r2SCAN+rVV10 shifted to the HSE06 gap predicts that ClCuPSm [R-3m] has an ordinary index n_o at 589 nm (E ⊥ c) of 3.52 and a refractive index n_c at 589 nm of 3.58. r2SCAN+rVV10 shifted to the HSE06 gap gives C11H11BrN2O2 [P21] a principal refractive index at 589 nm (axis inclined 41° to c) of 1.67, a principal refractive index at 589 nm (47° from a) of 1.80 and a refractive index n along [010] at λ = 589 nm of 1.81. r2SCAN shifted to the HSE06 gap predicts that K3NpO6 [P21/c] has a refractive index n along [010] at λ = 589 nm of 1.89, a refractive index at 589 nm approximately along c* of 1.90 and a principal refractive index at 589 nm (3° from a) of 2.03. r2SCAN shifted to the HSE06 gap+SOC gives AuPbRbS2 [Cmme] an index of refraction along a at a wavelength of 589 nm of 3.00, a refractive index n along [010] at λ = 589 nm of 2.92 and a refractive index n_c at 589 nm of 2.90. r2SCAN shifted to the HSE06 gap gives LiHg2GaS4 [I-42m] an ordinary index n_o at 589 nm (E ⊥ c) of 2.76 and a refractive index n_c at 589 nm of 2.72. r2SCAN+rVV10 shifted to the HSE06 gap predicts that C11H13ClN2O [P-1] has a principal refractive index at 589 nm (20° from a) of 1.54, a principal refractive index at 589 nm (31° from b) of 1.90 and a principal refractive index at 589 nm (59° from b) of 2.04. r2SCAN shifted to the HSE06 gap predicts that Ag2InF5 [Pnma] has an index of refraction along a at a wavelength of 589 nm of 1.69, a refractive index n along [010] at λ = 589 nm of 1.70 and a refractive index n_c at 589 nm of 1.70. r2SCAN shifted to the HSE06 gap gives CaCu2F6 [C2/m] a principal refractive index at 589 nm (25° from a) of 1.42, a principal refractive index at 589 nm (axis inclined 59° to c) of 1.49 and a refractive index n along [010] at λ = 589 nm of 1.58. r2SCAN+rVV10 shifted to the HSE06 gap gives C2H5N4O3PZn [P21/c] a principal refractive index at 589 nm (axis inclined 30° to c) of 1.60, a refractive index n along [010] at λ = 589 nm of 1.62 and a principal refractive index at 589 nm (16° from a) of 1.81. r2SCAN+U shifted to the HSE06 gap predicts that HfMn2O8W [Cmmm] has an index of refraction along a at a wavelength of 589 nm of 2.36, a refractive index n along [010] at λ = 589 nm of 2.16 and a refractive index n_c at 589 nm of 2.50. r2SCAN shifted to the HSE06 gap gives GeLa2N4Sr [Cmcm] an index of refraction along a at a wavelength of 589 nm of 2.89, a refractive index n along [010] at λ = 589 nm of 2.83 and a refractive index n_c at 589 nm of 2.72. r2SCAN shifted to the HSE06 gap+SOC gives Na3O4Pa [Fmmm] an index of refraction along a at a wavelength of 589 nm of 1.75, a refractive index n along [010] at λ = 589 nm of 1.86 and a refractive index n_c at 589 nm of 1.79. r2SCAN shifted to the HSE06 gap predicts that Tl2CdNp3O12 [C2/m] has a principal refractive index at 589 nm (14° from a) of 2.08, a refractive index n along [010] at λ = 589 nm of 2.14 and a principal refractive index at 589 nm (axis inclined 46° to c) of 2.15. r2SCAN+rVV10 shifted to the HSE06 gap predicts that Br3Li2Rb [Immm] has an index of refraction along a at a wavelength of 589 nm of 1.73, a refractive index n along [010] at λ = 589 nm of 1.75 and a refractive index n_c at 589 nm of 1.73. r2SCAN+rVV10 shifted to the HSE06 gap gives Cl8KNpSr2 [Pmmm] an index of refraction along a at a wavelength of 589 nm of 1.71, a refractive index n along [010] at λ = 589 nm of 1.72 and a refractive index n_c at 589 nm of 1.71. r2SCAN shifted to the HSE06 gap gives NaLi2NpCl6 [R3] an ordinary index n_o at 589 nm (E ⊥ c) of 1.70 and a refractive index n_c at 589 nm of 1.71. r2SCAN+rVV10 shifted to the HSE06 gap predicts that ordered K0.5Na0.5GaCl4 [R-3] has an ordinary index n_o at 589 nm (E ⊥ c) of 1.70 and a refractive index n_c at 589 nm of 1.69. r2SCAN+rVV10 shifted to the HSE06 gap gives I3S24Sb [R3m] an ordinary index n_o at 589 nm (E ⊥ c) of 2.61 and a refractive index n_c at 589 nm of 2.12. r2SCAN+rVV10 shifted to the HSE06 gap predicts that AgBr8KSc2 [P2/m] has a principal refractive index at 589 nm (37° from a) of 1.94, a refractive index n along [010] at λ = 589 nm of 2.01 and a principal refractive index at 589 nm (axis inclined 40° to c) of 2.12. r2SCAN+rVV10 shifted to the HSE06 gap gives CsRbSiTe2S [C2/m] a refractive index n along [010] at λ = 589 nm of 2.02, a principal refractive index at 589 nm (axis inclined 57° to c) of 2.20 and a principal refractive index at 589 nm (22° from a) of 2.36. r2SCAN shifted to the HSE06 gap predicts that F4MoNa2O2 [P21/c] has a refractive index n along [010] at λ = 589 nm of 1.56, a principal refractive index at 589 nm (axis inclined 41° to c) of 1.60 and a principal refractive index at 589 nm (39° from a) of 1.76. r2SCAN+rVV10 shifted to the HSE06 gap predicts that Br6LiNpPb [P-31c] has an ordinary index n_o at 589 nm (E ⊥ c) of 2.01 and a refractive index n_c at 589 nm of 1.99. r2SCAN shifted to the HSE06 gap gives Ca2O4SrZn [Cmcm] an index of refraction along a at a wavelength of 589 nm of 1.90, a refractive index n along [010] at λ = 589 nm of 1.89 and a refractive index n_c at 589 nm of 1.87. r2SCAN+U shifted to the HSE06 gap predicts that Cl8Co3Na2 [R-3m] has an ordinary index n_o at 589 nm (E ⊥ c) of 1.78 and a refractive index n_c at 589 nm of 1.75. r2SCAN+U+rVV10 shifted to the HSE06 gap predicts that Br6MnSnSr [P-31c] has an ordinary index n_o at 589 nm (E ⊥ c) of 2.16 and a refractive index n_c at 589 nm of 2.12. r2SCAN shifted to the HSE06 gap predicts that Cs2IrK3O6 [C2/m] has a principal refractive index at 589 nm (axis inclined 34° to c) of 1.62, a principal refractive index at 589 nm (33° from b) of 2.28 and a principal refractive index at 589 nm (53° from a) of 2.44. r2SCAN+U shifted to the HSE06 gap predicts that F2O5Rb3U2 [Cmcm] has an index of refraction along a at a wavelength of 589 nm of 1.90, a refractive index n along [010] at λ = 589 nm of 1.81 and a refractive index n_c at 589 nm of 1.91. r2SCAN shifted to the HSE06 gap predicts that delafossite AgO2Rh has an ordinary index n_o at 589 nm (E ⊥ c) of 3.12 and a refractive index n_c at 589 nm of 3.29. r2SCAN+rVV10 shifted to the HSE06 gap gives Ga2I4InNa [P2/m] an index of refraction along a at a wavelength of 589 nm of 2.93, a refractive index n along [010] at λ = 589 nm of 2.95 and a RI (λ = 589 nm, ⊥ ab plane) of 3.01. r2SCAN+rVV10 shifted to the HSE06 gap predicts that GaAlCl4 [Pnna] has an index of refraction along a at a wavelength of 589 nm of 1.90, a refractive index n along [010] at λ = 589 nm of 1.87 and a refractive index n_c at 589 nm of 1.87. r2SCAN+U shifted to the HSE06 gap gives Cs2RbMn2F7 [I4/mmm] an ordinary index n_o at 589 nm (E ⊥ c) of 1.55 and a refractive index n_c at 589 nm of 1.54. r2SCAN+rVV10 shifted to the HSE06 gap predicts that CdZnSe2 [Pmn21] has an index of refraction along a at a wavelength of 589 nm of 2.71, a refractive index n along [010] at λ = 589 nm of 2.77 and a refractive index n_c at 589 nm of 2.78.